- alpha-Ge, pressurized to 1 GPa: hybrid DFT (HSE06) computed direct band gap 0.914 eV
- ordered MoS1.5Te0.5 in Pm, no. 6: HISS+SOC computed direct band gap 1.741 eV